First-principles data

Formula; Case; Method; Remark; Result
reduced-density amorphous InGaZnO4 (ρ = 5.53 g cm⁻³); O atom (bonded to 2 Ga and 1 Zn at 1.83 to 1.95 Å), defect-free, quenched sample 5; HSE06 on r2SCAN geometries; "such values missed their lab check; a learned potential made the glass"; ¹⁷O quadrupole coupling C_Q (eQV_zz/h) 5.14 MHz
SiOCH model surface of methylated a-SiO2 (2.8 Si-CH3/nm², 1.4 OH/nm²); "tetrakis(dimethylamido)hafnium adsorbed on a full inhibitor layer of (dimethylamino)trimethylsilane (bound by SiMe3(NMe2) + H* → SiC3H9* + C2H7N; 0.7 per nm²), 1.45 nm² cell"; r2SCAN+rVV10; "one patch of a glass that a learned potential made; the slab may have a lower form"; "closest-contact distance r_min from adsorbate H to surface H 2.27 angstrom; height of the precursor Hf atom above the topmost heavy atom of the undisturbed layer 0.1 angstrom; total Bader charge of the adsorbed molecule 0.02 e"
a free-standing (201) film of 7 cation layers cut from antipolar orthorhombic (Pbca) HfO2; indexed on a 10.0 × 5.2 × 5.0 Å cell, bare; r2SCAN+rVV10; not checked against measurements; "surface energy σ (mean of both faces) 2.0 J m⁻²; total energy relative to the bulk m-phase (P21/c) 674.8 meV per cation; relative energy of the parent bulk polymorph, referenced to bulk monoclinic P21/c 24.0 meV per cation; magnitude of the vacuum-level step across the film 0.01 eV"